Computed values

YZn₃InO₆ (space group R3m) was studied in DFT (r2SCAN), where its hole mass (harmonic mean over directions) equals 1.117 m_e.

CsKTeBr₄I₂ (space group I4̄m2) was studied in optPBE-vdW, where its hole mass (harmonic mean over directions) equals 1.141 m_e and its highest zone-centre vibration of the computed cell equals 180.9 cm⁻¹.

Cs₂SI₄Br₂ (space group I4/mmm) was studied in r2SCAN+D3(BJ)-ATM (remark: doubtful), where its hole mass (harmonic mean over directions) equals 0.741 m_e.

Rb2GaF5 (space group P4/mmm) was studied in DFT (PBEsol) (remark: doubtful), where its hole mass (harmonic mean over directions) equals 4.623 m_e.